{"compound": "water impurity in amorphous Ga₂O₃ (one extra H2O, in molecular form or as two OH groups)", "system": "at a site beside a void where it rests at charge 0 as two hydroxyls, with O bonded to Ga at 1.92 Å, Ga at 1.94 Å, and O bonded to Ga at 1.88 Å, Ga at 1.95 Å, Fermi level at the conduction band minimum, against water vapour", "method": "HISS", "remark": "a learned potential made the glass; not checked against measurements, and a related check on crystals missed; without dispersion; one site in one model", "defect formation energy, q = 0 [eV]": -0.52}